| formula | case | functional | remark | log₁₀ of the uptake-rate ratio of oxidized TiN to SiO2 at 150 °C | log₁₀ of the uptake-rate ratio of oxidized TiN to SiO2 at 250 °C | log₁₀ of the uptake-rate ratio of oxidized TiN to SiO2 at 350 °C |
|---|---|---|---|---|---|---|
| TiN(111) having a complete layer of O at the next N positions with H on one O in three, as against amorphous SiO2 with 4.1 OH/nm² | initial uptake of dicarbonyl(cyclopentadienyl)cobalt with no inhibitor, precursor gas at 10 Pa | transition-state theory on optB88-vdW//r²SCAN+rVV10 (no better than guessing on published processes) | r2SCAN+rVV10 missed its lab check on sticking probabilities; first steps on ideal surfaces, not a film's selectivity; one patch of a glass that a learned potential made; the slab has a lower form; this approach missed its lab check on selectivity; uptake on SiO2 may be too low; uptake on oxidised TiN is rough | 6.1 | 6.1 | 5.9 |